Simulation summary

formula	symmetry	case	functional	remark	log10 of the iodine solubility (atoms per host atom) at 100 °C	log10 of the iodine solubility (atoms per host atom) at 400 °C	log10 of the iodine solubility (atoms per host atom) at 800 °C
TiSi2	No. 70	I_i defect, kick-out configuration with I on the Si site, in equilibrium with 1 bar HI and 1 bar H2, provided no compound precipitates	RPBE on rescaled r2SCAN geometries	not checked against measurements; the small cell strains the interstitial, raising its energy	-75.1	-44.2	-29.7
RuAl	No. 221	I_i defect, I kicks out one Al and occupies its site, I2 partial pressure of 1 bar, neglecting compound formation	PBEsol on rescaled r2SCAN geometries	not checked against measurements; the lowest interstitial has a host atom off its site, which may take a high barrier to reach; the small cell strains the interstitial, raising its energy	-109.7	-62.8	-41.0
RuSi	No. 221	I_i defect, I kicks out one Si and occupies its site, I2 partial pressure of 1 bar, neglecting compound formation	PBEsol on rescaled r2SCAN geometries	not checked against measurements; the small cell strains the interstitial, raising its energy	-159.9	-90.4	-58.1